First-principles data

Compound & Case & Functional & Remark & Bader charge of the Hf atom [e] & Total Bader charge of the ligands [e] & Outward displacement of the Hf atom [Å] & Length of the Hf atom's shortest bond to the surface [Å] & Number of the Hf atom's remaining bonds to the surface \\
\hline
a-HfOF$_2$ & top Hf atom (originally bonded to 6 F) carrying 2 CO, 1.39 nm² slab cell & r2SCAN+rVV10 & a state may be metastable; one site of one small amorphous model & 2.83 & 0.12 & 0.04 & 2.01 & 5 \\